gas-phase complex formed between HfI4 and Si(OH)(OSiH3)3 before they react to yield Hf(OSi(OSiH3)3)I3 and HI, singlet; second reactant: a molecular model of a lone silanol; surface modeled: silica; ωB97M-V//ωB97X-D3(BJ) (remark: not checked against measurements); H(298 K) − ΣH(free reactants, 298 K) -90.0 kJ mol⁻¹
B2 ruthenium monoaluminide in #221, geometry optimized at the r²SCAN level; HSE06 + Boltzmann transport with a constant mean free path (remark: the same calculation in r2SCAN missed its lab check); nH(295 K) from the magnitude of the mean Hall coefficient 3.94 ×10²² cm⁻³; Hall mobility per nanometre of carrier mean free path (T = 295 K) 2.73 cm²/Vs
gas-phase reaction CH3C(CH3)2CH3 → CH3C(CH2)(CH3)CH3 + H; PBE0-D3(BJ) (remark: not checked against measurements); molar reaction enthalpy at 298 K 413.7 kJ mol⁻¹; entropy of reaction at 298 K and 1 bar 149 J/(mol K)
the gas-phase dissociative electron attachment e⁻ + Hf(OiPr)4 → Hf(OiPr)3 + OiPr⁻; B2GP-PLYP-D3(BJ)//ωB97X-D3(BJ) (remark: not checked against measurements); thermochemical threshold at 0 K 3.52 eV
atomic Mo adsorbed on Si-terminated Mo5Si3(110); RPBE//rev-vdW-DF2 (remark: the same calculation in rev-vdW-DF2 missed its lab check); ΔEf (reference: Mo(s)) 1.41 eV
methylated amorphous SiO2 (a model of SiOCH), with 2.8 Si-CH3 and 1.4 OH per nm², tricarbonyl(1,3-cyclohexadiene)ruthenium adsorbed, 1.45 nm² cell; r²SCAN+rVV10 (remark: not checked against measurements; one patch of a glass that a learned potential made; the slab may have a lower form); molecular E_ads, negative for exothermic adsorption -0.68 eV
the reaction Rh(MeCp)* → Rh* + (MeCp)* on Rh(211); rev-vdW-DF2 (remark: this method missed its lab check); activation barrier relative to the adsorbed reactant 0.48 eV
hydroxylated MgO(111), with 13.1 bridging OH per nm², band of the antisymmetric deformation of CH3 bonded to Si (6 modes per cell) at the reacting site after the step O-H* + SiMe3(NMe2) → O-SiMe3* + HNMe2, 0.9 nm² surface cell; rev-vdW-DF2 (remark: such values missed their lab check in r2SCAN+rVV10; the product may have lower forms); harmonic vibrational frequency (intensity-weighted average) 1435 1/cm
Co in Fm-3m, Pd on Co's site; RPBE (remark: this method missed its lab check); relaxation volume 5.2 Å³; slope of the defect formation energy versus biaxial strain in the (111) plane (tensile positive) -89 meV/%; strain coefficient of the formation energy for uniaxial stress along [100], tension positive -17 meV/%
amorphous Si3N4 with 4.3 NH2 and 4.3 NH per nm², etch step (*N)2(*NH)Si(NH2) + HF(g) + HF(g) → (*N)(*NH)SiF(NH2) + *NH + HF(g) (HF breaking the Si-N back bond (to *N), with a second HF as the proton's relay), at the Si that starts bonded to N at 1.71, N at 1.71, N at 1.81 and N at 1.85 Å, whose 1.81 Å bond breaks, 1.16 nm² cell; r²SCAN+rVV10 (remark: a lower adsorbed state, with the proton already passed, may exist; a proton is already shared or passed in the adsorbed state; one patch of a glass that a learned potential made; one site of one small amorphous model; the surface is metastable, as it has a lower form); ZPE correction to the activation energy from the adsorbed state 0.08 eV; E_coads(with ZPE) − E_coads(without ZPE) for both molecules before reaction 0.15 eV
tetragonal lead titanium oxide in #99, P(Pb) center; DFT-HSE06 (remark: a further charge may be stable; this method missed its lab check); highest stable defect charge state 3 e; lowest stable charge state 0.00 e
a-Al2O3 (7.2 OH/nm²), reaction [C2H3O2]* + MoF6 → F* + [C2H3O2]MoF5* at a full inhibitor layer of acetic acid (bound by AcOH + OH* → C2H3O2* + H2O; 5.4 per nm²), less one molecule per cell,, supercell area 1.11 nm², p_gas = 10 Pa; transition-state theory on r²SCAN+rVV10 (remark: not checked against measurements; from a constrained structure, not a true saddle; one patch of a glass that a learned potential made; the reference layer relaxed to a lower form; the slab has a lower form; with estimated vibrations); log10 of the forward prefactor in s⁻¹ at 400 °C, with the adsorbed state as the initial state 10.3; log k (base 10, k in s⁻¹) for the surface reaction from the adsorbed state at 400 °C 4.1